DFT results

[PBEsol] Pt2Ni2GeSi (P4mm): incompressibility = 221 GPa
[PBEsol] ZrIr2Ga (P4/mmm): density of states N(E) averaged over approximately E_F ± 0.2 eV = 0.343 states/eV per atom, Voigt–Reuss–Hill shear modulus = 79.95 GPa, E_VRH = 214.8 GPa, stiffness matrix element C11 = 306.1 GPa, stiffness matrix element C12 = 189.6 GPa, stiffness matrix element C13 = 176.9 GPa